DFT results

crystal	space group	case	method	remark	result
hydroxylated (101) face of α-cristobalite SiO2 with 4.9 OH nm⁻² present as single silanols	-	band of the bend of OH bonded to Hf and Si (the lower in wavenumber of 2 such; one mode per cell) at the reacting site before the step Hf-O-H* + SiH(NMe2)3 → Hf-O-SiH(NMe2)2* + HNMe2 (earlier: HfCl4 binds at O-H and loses Cl as HCl, then H2O replaces the grafted group's Cl with OH, releasing HCl (three times)), 1.6 nm² surface cell	DFT-PBEsol	not checked against measurements; less sure, as it couples to atoms that were held; rough, from few k-points	in-plane IR intensity per cell (x + y) 110 km/mol
amorphous-phase In2O3	-	In atom (bonded to 4 O; 3.77 Å from the defect) at an O vacancy (charge 0; the missing O was bonded to 3 In; nearest metals In at 1.8 Å, In at 2.0 Å, In at 2.6 Å, In at 3.5 Å and In at 3.8 Å)	HSE06 on r2SCAN geometries	such values missed their lab check, which had only other elements; a learned potential made the glass; the structure isn't a minimum in HSE06; the sign means little, as η is near 1	C_Q(¹¹⁵In) -122 MHz
orthorhombic Hf0.5Zr0.5O2 sandwiched between W(001) electrodes	-	W atom (bonded to 1 O at 2.09 Å, 6 W at 2.50 to 3.14 Å and 1 La at 3.41 Å; bonded to the added La; in the electrode's outer plane that the polarization points towards) at La on Hf's site (2.4 Å into the orthorhombic Hf0.5Zr0.5O2 from the electrode's outer plane that the polarization points towards) in a stack	LAK ΔSCF on r2SCAN geometries	atoms' shifts narrowly missed their lab check; one small model of the interface	W 4f core-level shift relative to the same atom in the defect-free structure -0.12 eV
Pt2Al3	P-3m1	free-standing 0.44 nm thick (10-10) film, 4 atomic layers, both faces Al-terminated	DFT-r2SCAN	-	relaxed interlayer distance between layers 1 and 2 from the top 1.146 Å; relaxed interlayer distance between layers 2 and 3 from the top 1.237 Å; relaxed interlayer distance between layers 3 and 4 from the top 1.146 Å
ZrSiO4	I41/amd	interstitial Ta, in the lowest form on its migration path	DFT-PBEsol	the supercell may bias an open shell's anisotropy; not checked against measurements	lowest principal value of the elastic dipole tensor for q = +2, EF = E_VBM (positive = expansive) 12.3 eV; intermediate principal value of the elastic dipole tensor (positive = expansive) for charge state +2, Fermi level at the VBM 14.7 eV; maximum principal elastic dipole, charge +2, EF − E_VBM = 0 (positive for expansion) 30.3 eV
OH-terminated amorphous InGaZnO4 (6.9 OH nm⁻²)	-	band of the symmetric Al-C stretch of CH3 bonded to Al (mixed with the rock of CH3 bonded to Al; one mode per cell) at the reacting site after the step O-H* + AlMe3 → O-AlMe2* + CH4, 1.2 nm² surface cell	rev-vdW-DF2	one small patch, and a learned potential made the glass; the product may have lower forms	mean bond distance of the stretching bonds 1.978 Å
Ni guest atoms at the symmetric (10-13)[1-210] tilt boundary of hcp Ru	-	Ru-site substitution, solute areal density 1.5 nm⁻²	r2SCAN + Landauer transport	this method missed its lab check on pure metals' clean boundaries; may not be converged	impurity-induced excess boundary resistance (resistance × area) 0.027 fΩ m²; AR 0.345 fΩ m²; mean probability of electron backscattering at the interface 37.8 %; Landauer conductance per unit area 1.096 ×10¹⁵ S/m²
amorphous Ga-Zn oxide (Ga:Zn = 5:1)	-	Zn atom (bonded to 5 O; to 4 O without the defect; 2.95 Å from the defect) at interstitial H (charge -1; as a hydroxyl; nearest metals Ga at 2.4 Å, Ga at 2.6 Å, Zn at 2.6 Å, Ga at 2.7 Å and Zn at 2.9 Å)	DFT-r2SCAN	not checked against measurements; a learned potential made the glass; metals trap two of the electrons; includes a lasting rearrangement of the glass; without the cell's charged background, about 0.2 eV higher per unit of positive charge; with the core hole its sign may differ	Zn 1s binding energy shift in the initial-state approximation, relative to the Zn mean in the pristine film -0.01 eV; change in the atom's initial-state Zn 1s binding energy on introducing the defect 0.12 eV